crystal; system; functional; remark; initial-state O 1s chemical shift referenced to the substrate signal [eV]
a-Al2O3 functionalized with OH at 7.2 groups/nm²; O atom (bonded to C, and to Al of the surface) of intact adsorbed benzaldehyde, at a coverage of 0.90/nm²; r2SCAN ΔSCF on r2SCAN+rVV10 geometries; "its lab check passed, but had no case like this; one small patch, and a learned potential made the glass; the surface is metastable, as it has a lower form"; 2.05
α-cristobalite SiO2(101) with 4.9 single silanols per nm²; "O atom (in C2H6AlO3; bonded to H and O; donating an H bond to O) of the adsorbed product of the step O-AlMe2* + O3 → O-AlMe(CH2-OOOH)* (earlier: AlMe3 monomer binds at O-H and loses Me as CH4), coverage 0.61 per nm²"; r2SCAN ΔSCF on r2SCAN+rVV10 geometries; "its lab check passed, but had no case like this; the product may have lower forms"; 1.28